r²SCAN on HSE06 geometries gives a substitutional carbon impurity at the oxygen site in B4 ZnO (charge 0, spin 1, about C1 symmetry, nucleus: Zn with 3 O at 1.96 to 2.00 Å and 1 C at 2.01 Å, 2.01 Å from the atom with the most spin) a ⁶⁷Zn quadrupolar coupling constant CQ of 5.92 MHz and a site spin magnetisation (Voronoi-cell integration) of 0.084 electrons. PBEsol + harmonic transition-state theory on rescaled r²SCAN geometries and vibrations gives Cl(i) diffusion in trigonal Ta2N (space group P-31m) (at rest Cl takes a site of N and pushes that atom out, in the fastest direction, within the (001) plane, under 1 bar of Cl2, as if the solution stayed dilute and no compound formed) (remark: not checked against measurements; the lowest interstitial has a host atom off its site, which may take a high barrier to reach; the small cell strains the saddle, raising its energy; reaching this path from the most stable site may cost more) a log10 permeability in atoms/(m·s) at 100 °C of -60.1, a log10 permeability in atoms/(m·s) at 400 °C of -25.9 and a log10 permeability in atoms/(m·s) at 800 °C of -9.9.